Simulation summary

ordered MnCo2Sn0.75Si0.25 (R-3m, no. 166) by PET-OMat-S (machine-learned potential) -> shear modulus (Hill average) 85.90 GPa, Young's modulus (Hill average) 222.7 GPa, elastic constant C11 318.4 GPa, elastic constant C12 124.4 GPa, elastic constant C13 107.2 GPa, elastic constant C33 326.9 GPa
Fe3Au8 (C2/m, no. 12) by EAM (force field) -> shear modulus (Hill average) 44.49 GPa, Young's modulus (Hill average) 123.3 GPa, Poisson's ratio (Hill average) 0.386, longitudinal speed of sound in a polycrystal 3.735 km/s, transverse speed of sound in a polycrystal 1.612 km/s, elastic Debye temperature 218.1 K
Sn3SSeTe (C2/m, no. 12), ordered C2 structure with 57% unlike-atom pairs by PET-OMAD-S (machine-learned potential) -> shear modulus (Hill average) 22.94 GPa, Young's modulus (Hill average) 59.66 GPa, highest zone-centre vibration of the computed cell 166.2 cm⁻¹, energy relative to the Imm2 order -6.461 meV/atom, Poisson's ratio (Hill average) 0.300, longitudinal speed of sound in a polycrystal 3.626 km/s
FeNi8Cu2 (C2/m, no. 12) by EAM (force field) -> shear modulus (Hill average) 76.74 GPa, Young's modulus (Hill average) 198.8 GPa, Poisson's ratio (Hill average) 0.296, longitudinal speed of sound in a polycrystal 5.467 km/s, transverse speed of sound in a polycrystal 2.945 km/s, elastic Debye temperature 438.4 K
RbNa2Au3BiAs (R3m, no. 160) by SevenNet-0 (machine-learned potential) (remark: doubtful: it relaxed to a cell whose proportions differ from the given one's by over 8%) -> shear modulus (Hill average) 6.52 GPa, Young's modulus (Hill average) 17.31 GPa, elastic constant C11 36.22 GPa, elastic constant C12 21.18 GPa, elastic constant C13 13.16 GPa, elastic constant C33 13.33 GPa
TiCo2Zn3 (Cmmm, no. 65) by PET-OMat-S (machine-learned potential) -> shear modulus (Hill average) 45.48 GPa, Young's modulus (Hill average) 121.4 GPa, Poisson's ratio (Hill average) 0.335, longitudinal speed of sound in a polycrystal 4.912 km/s, transverse speed of sound in a polycrystal 2.447 km/s, elastic Debye temperature 346.0 K
Cr4Mg (I4/m, no. 87), constrained to the Cr4Al lattice by PET-OMat-S (machine-learned potential) -> shear modulus (Hill average) 62.39 GPa, Young's modulus (Hill average) 170.4 GPa, elastic constant C11 284.6 GPa, elastic constant C12 178.2 GPa, elastic constant C13 158.4 GPa, elastic constant C33 340.9 GPa
MgBeSnPbP4 (Aem2) by PET-OMAD-S+D3(BJ) (machine-learned potential) -> shear modulus (Hill average) 27.64 GPa, Young's modulus (Hill average) 72.54 GPa, highest zone-centre vibration of the computed cell 579.9 cm⁻¹, energy relative to the I-4 order 18.30 meV/atom, Poisson's ratio (Hill average) 0.312, longitudinal speed of sound in a polycrystal 4.693 km/s
ordered CaSrSi0.5Ge0.5 (P-4m2, no. 115) by vdW-DF-C09 -> shear modulus (Hill average) 17.74 GPa, Young's modulus (Hill average) 45.44 GPa, elastic constant C11 57.21 GPa, elastic constant C12 32.34 GPa, elastic constant C13 14.24 GPa
LuIrSi3 (I4mm, no. 107) by PET-OMat-S (machine-learned potential) -> shear modulus (Hill average) 44.78 GPa, Young's modulus (Hill average) 120.7 GPa, elastic constant C11 163.5 GPa, elastic constant C12 112.3 GPa, elastic constant C13 102.6 GPa, elastic constant C33 236.7 GPa
NiGeO3 (R-3, no. 148), ordered R-3 structure with 62% unlike-atom pairs by DFT-PBEsol (remark: not the ground state) -> shear modulus (Hill average) 73.55 GPa, Young's modulus (Hill average) 195.7 GPa, elastic constant C11 310.2 GPa, elastic constant C12 169.7 GPa, elastic constant C13 127.5 GPa, elastic constant C33 272.1 GPa
Sc4PtNi2Sn (R-3m), on the lattice of Sc4PtNi2Ga by MACE-MPA-0 (machine-learned potential) -> shear modulus (Hill average) 26.56 GPa, Young's modulus (Hill average) 74.29 GPa, elastic constant C11 168.9 GPa, elastic constant C12 111.5 GPa, elastic constant C13 90.25 GPa, elastic constant C33 179.1 GPa